Simulation summary

r²SCAN with HSE06's opening run on a-SiO₂/largely crystalline HfO₂ with a mixed MoO_x–TmO_x layer (50% Mo, 50% Tm) (remark: a learned potential made the glass; 4f levels left out) finished: computed slab gap = 3.313 eV
HSE run on F-43m CdS(110) on F-43m InAs(110) (remark: this method missed its lab check) finished: conduction offset (film less substrate) = 0.47 eV